Simulation summary

* La2Au4ZnAl3 [P-4m2]: r²SCAN cell volume per atom 21 Å³ per atom
* Ag2CuPO4 [P1]: HSE06 computed band gap 1.6 eV
* CaPdAu [Imma]: r²SCAN reflectance at a wavelength of 450 nm 57 %, reflectance at a wavelength of 550 nm 61 %, reflectance at a wavelength of 633 nm 67 %, reflectance at a wavelength of 650 nm 67 %
* BBaLaS₄ [P2₁/m]: r²SCAN VB1–VB2 splitting 0.14 eV
* Ag₄Al₅La₂ [Fmmm]: r²SCAN small-sphere absorption in water over the 400–700 nm range 15 μm²/μm³, small-sphere absorption in water over the 700–1350 nm range 4.6 μm²/μm³
* K2NaUBr6 [P21/c]: r²SCAN+U fully spin-polarised energy range at the top of the valence band 2.54 eV, energy separation between the spin-up and spin-down conduction band minima 0.22 eV
* BaGa₂Mg₂N₄ [Cm]: r²SCAN+SOC spin-orbit splitting energy Δ0 of the valence band 0.055 eV, VB spin splitting 0.00 meV, spin-splitting parameter α of the valence band 0.15 eV Å, SOC-induced conduction-band spin splitting 0.00 meV, spin-splitting strength α in the conduction band 0.05 eV Å
* ScZrSe2 [Imm2]: r²SCAN shear modulus 68.1 GPa, modulus of elasticity in tension 168 GPa, ν 0.23, theoretical density 6.00 g/cm^3, K 104 GPa, universal anisotropy factor AU 0.15
* GaSnIrS2 [Cm], 119Sn Mössbauer spectrum: r²SCAN chemical isomer shift of tin relative to SnO₂ or CaSnO₃ 1.87 mm/s, quadrupole splitting (QS) at the Sn site 2.72 mm/s, EFG tensor eigenvalue Vzz for Sn -30.1 ×10²¹ V/m², EFG asymmetry parameter η at the Sn site 0.76
* C₉H₁₈Cu₂N₇ [P1̄]: r²SCAN+rVV10 N–H nearest-neighbor distance 1.02 angstrom, C–H nearest-neighbor distance 1.09 angstrom, C–N nearest-neighbor distance 1.17 angstrom, Cu–C nearest-neighbor distance 1.89 angstrom, Cu–N nearest-neighbor distance 2.03 angstrom
* KHgCoCl5 [C2/c]: r²SCAN+U+rVV10 E(VB) − E(VB−1) in the spin channel of the valence-band maximum 0.06 eV
* AlGaGeY₂ [Pmmn]: r²SCAN Y 4d electron count per atom (filled states) 2.0, EF-referenced center of mass of the occupied Y 4d partial DOS -2.03 eV, Ga 4s electron count per atom (filled states) 1.1, EF-referenced center of mass of the occupied Ga 4s partial DOS -6.32 eV, Ga 4p electron count per atom (filled states) 2.4, EF-referenced center of mass of the occupied Ga 4p partial DOS -2.11 eV